Calculated properties

Within HSE06+rVV10 on r2SCAN+rVV10 geometries, one Ga atom on free-standing monolayer 1H-WSe2 with O in place of one Se of the upper face (remark: not checked against measurements) is found to have a through-layer migration barrier for an atom landing on the upper face, relative to its landing site of 3.80 eV and an activation energy for passing through the sheet from below, starting from the landing site of 3.28 eV.
Within rev-vdW-DF2 on r2SCAN+rVV10 geometries, lone Re atom on a free-standing 1H-MoS2 sheet, one layer thick, with Nb substituting for one Mo (remark: not checked against measurements; a trap on the path costs more to leave; assumes that the spin changes freely) is found to have a cross-layer diffusion barrier starting at the landing site of 1.61 eV.
1T-ZrS2 monolayer, free-standing, with adjacent upper-face and lower-face S vacancies at minimum separation and one Zr atom was studied in r2SCAN+rVV10 (remark: not checked against measurements; the empty opening is metastable; assumes that the spin changes freely), where its cross-layer diffusion barrier starting at the landing site equals 1.93 eV and its trans-sheet penetration energy barrier measured from the deepest adsorption or binding site equals 2.34 eV.
one Cd atom on free-standing monolayer 1T-HfSe2 with one Se vacancy in the upper face was studied in RPBE on r2SCAN+rVV10 geometries (remark: not checked against measurements; assumes that the spin changes freely), where its through-layer migration barrier for an atom landing on the upper face, relative to its landing site equals 2.88 eV and its activation energy for passing through the sheet from below, starting from the landing site equals 2.31 eV.
Ca adatom on free-standing 1H-WSe2 monolayer with a WSe_3 vacancy cut from the upper face, one W removed with three of its Se neighbours was studied in r2SCAN+rVV10 (remark: not checked against measurements; leaving the opening costs more), where its through-layer migration barrier for an atom landing on the upper face, relative to its landing site equals 0.85 eV, its activation energy for passing through the sheet from below, starting from the landing site equals 0.54 eV and its trans-sheet penetration energy barrier measured from the deepest adsorption or binding site equals 0.99 eV.
single Nb atom on freestanding monolayer 1H-MoTe2 with an O_Te substitutional defect in the upper face was studied in r2SCAN+rVV10 (remark: not checked against measurements; the top is a crossing of two electronic states; a trap on the path costs more to leave; from below, a trap on the path costs more to leave; assumes that the spin changes freely), where its through-layer migration barrier for an atom landing on the upper face, relative to its landing site equals 1.91 eV and its activation energy for passing through the sheet from below, starting from the landing site equals 0.51 eV.
Within RPBE-D3(0) on r2SCAN+rVV10 geometries, a free-standing graphene membrane with a 21.8° 5-7 tilt grain boundary and one Se atom (remark: r2SCAN+rVV10 missed the one such barrier measured; bonds of the sheet break open; the atom probably desorbs more easily than it passes; partly strain, at r2SCAN+rVV10's lattice constant) is found to have a barrier height for translocation through the sheet starting from where it lands of 6.32 eV.
1T-TiS2 monolayer, free-standing, with adjacent upper-face and lower-face S vacancies at minimum separation and one Hf atom was studied in rev-vdW-DF2 on r2SCAN+rVV10 geometries (remark: not checked against measurements; the empty opening is metastable; a trap on the path costs more to leave), where its cross-layer diffusion barrier starting at the landing site equals 0.51 eV.